Crystal & Space group & Theory & Result \\
\hline
Co7Ni & Fm-3m & DFT (r2SCAN) & electrons per atom (filled shells, Co 3d) 7.7; band centre from the Fermi level (filled shells, Co 3d) -3.01 eV; electrons per atom (filled shells, Ni 3d) 8.8; band centre from the Fermi level (filled shells, Ni 3d) -2.44 eV \\
Co3 Sc1 Zr2 & P4/mmm & DFT (r2SCAN) & electrons per atom (filled shells, Sc 3d) 1.9; band centre from the Fermi level (filled shells, Sc 3d) -1.85 eV; electrons per atom (filled shells, Zr 4d) 3.2; band centre from the Fermi level (filled shells, Zr 4d) -2.42 eV; electrons per atom (filled shells, Co 3d) 7.8; band centre from the Fermi level (filled shells, Co 3d) -2.22 eV \\
MnAlCr4S8 & F-43m & DFT (r2SCAN) & electrons per atom (filled shells, Mn 3d) 5.4; band centre from the Fermi level (filled shells, Mn 3d) -3.71 eV; electrons per atom (filled shells, Al 3p) 1.6; electrons per atom (filled shells, Cr 3d) 4.7; band centre from the Fermi level (filled shells, Cr 3d) -3.44 eV; electrons per atom (filled shells, S 3p) 4.8 \\
La4 Ni3 Zn1 & Pmm2 & DFT (r2SCAN) & electrons per atom (filled shells, La 5d) 2.4; band centre from the Fermi level (filled shells, La 5d) -1.77 eV; electrons per atom (filled shells, La 4f) 0.2; band centre from the Fermi level (filled shells, La 4f) -1.41 eV; electrons per atom (filled shells, Ni 3d) 8.9; band centre from the Fermi level (filled shells, Ni 3d) -1.76 eV \\
Mg1 N1 Zr6 & P-1 & DFT (r2SCAN) & electrons per atom (filled shells, Zr 4d) 3.0; band centre from the Fermi level (filled shells, Zr 4d) -1.37 eV; electrons per atom (filled shells, N 2p) 4.0; band centre from the Fermi level (filled shells, N 2p) -4.97 eV \\
Ga4 Sc3 & Immm & DFT (r2SCAN) & electrons per atom (filled shells, Sc 3d) 1.9; band centre from the Fermi level (filled shells, Sc 3d) -1.62 eV; electrons per atom (filled shells, Ga 4s) 1.1; band centre from the Fermi level (filled shells, Ga 4s) -7.04 eV; electrons per atom (filled shells, Ga 4p) 2.4; band centre from the Fermi level (filled shells, Ga 4p) -3.06 eV \\
MgMn2Au9 & P4/mmm & DFT (r2SCAN) & electrons per atom (filled shells, Mn 3d) 5.4; band centre from the Fermi level (filled shells, Mn 3d) -3.83 eV; electrons per atom (filled shells, Au 5d) 9.7; band centre from the Fermi level (filled shells, Au 5d) -4.80 eV \\
C$_{13}$H$_{17}$NO$_3$ & Cc & r²SCAN+rVV10 & electrons per atom (filled shells, C 2p) 2.8; band centre from the valence band top (filled shells, C 2p) -4.56 eV; electrons per atom (filled shells, H 1s) 0.7; band centre from the valence band top (filled shells, H 1s) -5.17 eV; electrons per atom (filled shells, O 2p) 4.7; band centre from the valence band top (filled shells, O 2p) -3.32 eV \\
La1 Ni1 Y2 & Cmcm & DFT (r2SCAN) & electrons per atom (filled shells, La 5d) 2.5; band centre from the Fermi level (filled shells, La 5d) -1.32 eV; electrons per atom (filled shells, La 4f) 0.1; band centre from the Fermi level (filled shells, La 4f) -1.11 eV; electrons per atom (filled shells, Y 4d) 2.0; band centre from the Fermi level (filled shells, Y 4d) -1.30 eV \\
Cr1 O6 V1 Zr1 & P4$_2$nm & r²SCAN+U & electrons per atom (filled shells, O 2p) 4.9; band centre from the valence band top (filled shells, O 2p) -3.39 eV \\
B1 Ge2 La1 Ru2 & P4/mmm & DFT (r2SCAN) & electrons per atom (filled shells, Ge 4s) 1.3; band centre from the Fermi level (filled shells, Ge 4s) -9.53 eV; electrons per atom (filled shells, Ge 4p) 2.6; band centre from the Fermi level (filled shells, Ge 4p) -3.75 eV; electrons per atom (filled shells, B 2p) 2.1; band centre from the Fermi level (filled shells, B 2p) -4.46 eV \\
Bi2 Ga1 Li1 Rb2 & Ibam & r²SCAN+rVV10 & electrons per atom (filled shells, Rb 4p) 6.0; band centre from the valence band top (filled shells, Rb 4p) -12.31 eV; electrons per atom (filled shells, Ga 4s) 1.2; band centre from the valence band top (filled shells, Ga 4s) -6.09 eV; electrons per atom (filled shells, Ga 4p) 1.9; electrons per atom (filled shells, Bi 6s) 1.7 \\
Au2 Th1 & P6/mmm & DFT (r2SCAN) & electrons per atom (filled shells, Th 6d) 3.0; band centre from the Fermi level (filled shells, Th 6d) -2.72 eV; electrons per atom (filled shells, Th 5f) 0.5; band centre from the Fermi level (filled shells, Th 5f) -2.15 eV; electrons per atom (filled shells, Au 5d) 9.5; band centre from the Fermi level (filled shells, Au 5d) -4.90 eV \\
Cs3 O6 Pu1 Tl2 & C2/m & r²SCAN+U & electrons per atom (filled shells, Pu 6d) 1.7; band centre from the valence band top (filled shells, Pu 6d) -3.08 eV; electrons per atom (filled shells, Pu 5f) 4.7; band centre from the valence band top (filled shells, Pu 5f) -1.49 eV; electrons per atom (filled shells, O 2p) 4.7; band centre from the valence band top (filled shells, O 2p) -1.54 eV \\
MnAl2TeO8 & Cmmm & r²SCAN+U & electrons per atom (filled shells, Te 5p) 1.3; band centre from the valence band top (filled shells, Te 5p) -6.63 eV; electrons per atom (filled shells, O 2p) 5.0; band centre from the valence band top (filled shells, O 2p) -3.39 eV \\
Au1 Rb3 Te1 & P2$_1$/m & r²SCAN+rVV10 & electrons per atom (filled shells, Te 5p) 5.3; band centre from the valence band top (filled shells, Te 5p) -1.66 eV \\